1. BeRe₆B₂ (P6₂22): r2SCAN ΔEf -0.3 eV/atom